{"formula": "Mo4TiNb3", "sg": "P4/mmm", "xc": "MACE-MPA-0 (machine-learned potential)", "volume [Å³/atom]": 17}